First-principles data

epitaxial Cu monolayer with the in-plane lattice constant of its Pt(111) substrate by RPBE (remark: the added element's arrangement is assumed) → work function φ 4.43 eV
(7 7 5) cubic Ni surface (Fm-3m), unreconstructed (111) vicinal by PBEsol (remark: not checked against measurements) → work function φ 5.02 eV; vs measured: Ni (Fm-3m): work function = 5 eV (approximate, surface before oxidation)